Computed values

DFT (PBEsol) predicts that lanthanum-doped wurtzite Al0.75Sc0.25N (2.08% of cation sites) (stress-free, one quasi-random Al35Sc12LaN48 cell, single domain) (remark: not checked against measurements) has an e33 of 2.34 C/m2, an e31 of -0.72 C/m2, an e15 of -0.35 C/m2 and an effective piezoelectric stress coefficient e31,f of a clamped film of -2.02 C/m2.
r²SCAN+rVV10 predicts that the removal of one surface atom as Cu(g) on initially unpassivated copper (110) surface with fluorine adsorbed to an areal density of 11.2 atoms/nm² (0.72 nm² cell) (remark: not checked against measurements; a rebuilt layer, which a real surface needn't reach; an upper bound) has a minimum removal energy over the sites sampled, any ligands coming from the surface of 4.16 eV.
optB86b-vdW on r²SCAN geometries predicts that the Na_Si defect in Ti5Si3 [P63/mcm] (rich limits set by the pure elements or spontaneous vacancies, ignoring other compounds) (remark: not checked against measurements) has a solution energy of Na under Ti-rich conditions, relative to bulk Na of 3.48 eV and a solution energy of Na under Si-rich conditions, relative to bulk Na of 5.55 eV.
r2SCAN meta-GGA predicts that a melt-quenched TaN film of about 20 Å thickness between two fcc Cu(111) crystals (the lowest in energy of 3 small samples, listed from the bottom up, close-packed rows parallel, the two leads aligned) (remark: a learned potential made the glass) has a mean net Bader charge on interlayer N of -1.69 e and a mean net Bader charge on interlayer Ta of 1.74 e.